With r2SCAN+rVV10, we obtain for (Ba, Nb):HfO2, antipolar orthorhombic Pbca, Ba/(all cations) = 6.25%, Nb/(all cations) = 12.5% (stress-free, one quasi-random Hf26Nb4Ba2O64 cell) a Q_Bader(Nb), mean of 2.86 e, a Q_Bader(Hf), mean of 2.73 e, a Q_Bader(Ba), mean of 1.53 e and a Q_Bader(O), mean of -1.33 e.